| compound | system | functional | remark | quadrupole coupling C_Q of ⁷¹Ga [MHz] |
|---|---|---|---|---|
| InGaZnO4 (amorphous) | Ga atom (bonded to 4 O at 1.83 to 1.86 Å), quenched, defect-free, sample ID 5 | HSE06 on r²SCAN geometries | such values missed their lab check; a learned potential made the glass | -9.4 |